Computed values

crystal  symmetry  system  functional  remark  strain normal to the (110) plane [%]
zinc-blende GaSb  F-43m  ε_biax = -0.75% in the (110) plane  DFT (PBEsol)  doubtful  0.259